Computed values

Q: What does r2SCAN give for Ba2PtAuAl4 [Amm2]?
A: The atomic volume is 24.9 Å3/atom.

Task: estimate the r2SCAN result for tetragonal PdO [P42/mmc].
Answer: 11 component of the elastic stiffness tensor in Voigt notation 252 GPa, 12 component of the elastic stiffness tensor in Voigt notation 94.1 GPa, 13 component of the elastic stiffness tensor in Voigt notation 162 GPa, 33 component of the elastic stiffness tensor in Voigt notation 355 GPa, 44 component of the elastic stiffness tensor in Voigt notation 24.7 GPa and 66 component of the elastic stiffness tensor in Voigt notation 17.5 GPa

Task: estimate the r2SCAN result for YSc2MgAu4 [R-3m].
Answer: 11 component of the elastic stiffness tensor in Voigt notation 167 GPa, 12 component of the elastic stiffness tensor in Voigt notation 70.8 GPa, 13 component of the elastic stiffness tensor in Voigt notation 70.8 GPa, 33 component of the elastic stiffness tensor in Voigt notation 114 GPa, 44 component of the elastic stiffness tensor in Voigt notation 32.6 GPa and 14 component of the elastic stiffness tensor in Voigt notation -8.4 GPa

Q: What does r2SCAN give for LaNi4As2 [R-3m]?
A: The 4s orbital population per As atom (occupied states) is 1.5, the normalized first moment of the occupied As 4s projected density of states about EF is -12.23 eV, the 4p orbital population per As atom (occupied states) is 3.8 and the normalized first moment of the occupied As 4p projected density of states about EF is -4.56 eV.

Q: What does r2SCAN give for In2GeF6 [P-3m1]?
A: The enthalpy of formation is -2.33 eV/atom.

Q: What does r²SCAN+rVV10 give for ordered SrSnAs₀.₅P₀.₅ [P4mm]?
A: The reflectance at 450 nm is 31 %, the reflectance at 550 nm is 42 %, the reflectance at 633 nm is 44 % and the reflectance at 650 nm is 42 %.

Q: What does r2SCAN give for ordered Sn₀.₅Ge₀.₅F₃ [C2/m]?
A: The atomic volume is 13.2 Å3/atom.

Q: What does r2SCAN give for the La-Rh-Ga compound LaRh₆Ga₁₂ [R-3m]?
A: The nearest-neighbour bond length d(Rh–Ga) is 2.48 Å and the nearest-neighbour bond length d(La–Ga) is 3.26 Å.

Q: What does r2SCAN give for samarium silver sulfide (SmAgS₂) [P4₃2₁2]?
A: The conduction-band effective mass is 0.86 mₑ.

Q: What does r²SCAN+rVV10 give for Y₆TeSe₅ [C2/m]?
A: The reflectance at 450 nm is 19 %, the reflectance at 550 nm is 50 %, the reflectance at 633 nm is 67 % and the reflectance at 650 nm is 69 %.

Task: estimate the r2SCAN result for La₂YRhPd₂Sn₃ [Amm2].
Answer: compression modulus 96 GPa

Task: estimate the r2SCAN result for yttrium scandium selenide (YSc₃Se₆) [P2₁/m].
Answer: modulus of rigidity (G) 31.7 GPa, elastic modulus (E) 80.7 GPa, Poisson's ratio ν 0.27, ρ_calc 4.87 g/cm3, bulk modulus 57.1 GPa and universal anisotropy index (5G_V/GR + KV/KR − 6) 0.62